Computed values

Mg3TaPt4 [P4/mmm] was studied in r2SCAN, where its spectral width of the indefinite-permittivity range equals 0.00 eV and its average interband dielectric loss factor ε″ over the 800–2500 nm band equals 42. Within r2SCAN, CaLaIn2 [P4/mmm] is found to have a spectral width of the indefinite-permittivity range of 0.00 eV and an average interband dielectric loss factor ε″ over the 800–2500 nm band of 24. Au4GaSn5 [Immm] was studied in r2SCAN, where its spectral width of the indefinite-permittivity range equals 0.00 eV and its average interband dielectric loss factor ε″ over the 800–2500 nm band equals 61. Within r2SCAN, Ni2RhTe4 [P-1] is found to have a spectral width of the indefinite-permittivity range of 0.00 eV and an average interband dielectric loss factor ε″ over the 800–2500 nm band of 31.